Computed values

When AlGaInN3 in P3m1 is calculated with DFT-PBE (remark: without LO-TO splitting), the highest phonon wavenumber at q = 0 (without LO–TO splitting) is 739 1/cm.

We ran DFT-PBE on TaC in Fm-3m (on the lattice of ZrC) and found that its DOS at EF is 0.385 states/eV per atom and its avg. Fermi velocity vF is 8.526 10⁵ m/s.

We ran PBE+U on TiSnPb2O6 in Fm-3m and found that its conduction-band effective mass is 0.31 m_e.

When CuMg2O3 in Immm is calculated with MACE-MPA-0 (machine-learned potential), the mean atomic volume is 9.6 Å^3/atom.

When GeSi5 in C2/m (+3.6% biaxial strain in the (100) plane) is calculated with GFN1-xTB (tight binding), the mean atomic volume is 23.3 Å^3/atom.

We ran rigid-ion Morse (force field) on MgGeO3 in R32 and found that its elastic modulus C44 is 87.78 GPa, its Poisson's ratio from the Hill-averaged bulk and shear moduli is 0.289, its longitudinal sound velocity vl (polycrystalline) is 8.142 km s⁻¹, its transverse acoustic velocity vT in polycrystalline form is 4.432 km s⁻¹ and its Debye temperature (elastic) is 688.0 K. When MgGeO3 (ilmenite structure, R-3) is measured, the longitudinal speed of sound is 7.97 km/s (polycrystal) and the transverse speed of sound is 4.21 km/s (polycrystal).

We ran AM05 on ZrSrN2 in R-3m and found that its lowest optical phonon frequency at Γ (imaginary shown as negative) is 90.74 1/cm.

We ran DFT-PBEsol on ordered RuGe0.25Si0.75 in R3 and found that its bulk elastic modulus is 222 GPa.